Simulation summary

[optB86b-vdW on r²SCAN geometries] orthorhombic dimolybdenum carbide [Pbcn], vacancy-mediated migration of iron, on Mo's site, paired with a vacancy of Mo, axes a < c < b: magnetic moment of Fe (in the lowest state) = 1.63 μB